When PtAu8 [I4/mmm] is calculated with PBEsol, the energy of formation is 0.01 eV/atom.
When Mg$_{3}$Ni$_{2}$In$_{2}$ [R$\bar{3}$m, No. 166] is calculated with LDA (remark: doubtful: it includes the strain energy of another functional's geometry), the energy of formation is -0.14 eV/atom.
When PbN3Br [Pnma] is calculated with PET-MAD-S 1.6 (machine-learned potential), the energy of formation is -0.11 eV/atom.
When Ca$_{5}$Pt$_{2}$ [C2/c, No. 15] is calculated with r²SCAN+SOC (remark: doubtful: it includes the strain energy of another functional's geometry), the energy of formation is -0.71 eV/atom.
When Sr$_{3}$CoRh$_{2}$Ir$_{3}$Ge$_{6}$ [F222, No. 22] is calculated with optB88-vdW (remark: doubtful: it includes the strain energy of another functional's geometry), the energy of formation is -0.67 eV/atom.
We ran HSE06 on MgHg$_{4}$STe$_{4}$ [I$\bar{4}$m2, No. 119] and found that its energy of formation is -0.40 eV/atom.
We ran PET-OMAD-S (machine-learned potential) on CaIn2Bi2 [P63/mmc] and found that its energy of formation is -0.30 eV/atom.
We ran revTPSS on Ba$_{6}$As$_{4}$BiSb [P31m, No. 157] (remark: doubtful: it includes the strain energy of another functional's geometry) and found that its energy of formation is -1.08 eV/atom.
When Ca2MgO3 [Immm] is calculated with HSE06, the energy of formation is -2.84 eV/atom.
We ran SevenNet-0+D3(BJ) (machine-learned potential) on KCdFBr$_{2}$ [P2$_{1}$/m, No. 11] and found that its energy of formation is -1.80 eV/atom.
When Ag$_{4}$Al$_{5}$ [P$\bar{1}$, No. 2] is calculated with HSE06 (remark: doubtful: it includes the strain energy of another functional's geometry), the energy of formation is -0.02 eV/atom.
We ran PET-OMat-S (machine-learned potential) on SrLaAgS$_{2}$Te [Cmcm, No. 63] and found that its energy of formation is -1.51 eV/atom.
When MgSe$_{2}$ [C2/m, No. 12] is calculated with HSE06 (remark: doubtful: it includes the strain energy of another functional's geometry), the energy of formation is -0.84 eV/atom.
We ran rVV10 on a sheet of InSnSe3 [P-31m] (1 layer) and found that its energy of formation is -0.25 eV/atom.
We ran N12 on monoclinic AuAgB2O4 [C2, No. 5] (remark: doubtful: it includes the strain energy of another functional's geometry) and found that its energy of formation is -1.47 eV/atom.
When Bi$_{2}$Sb$_{4}$O$_{8}$BrCl [I4/mmm, No. 139] is calculated with HSE06 (remark: doubtful: it includes the strain energy of another functional's geometry), the energy of formation is -1.16 eV/atom.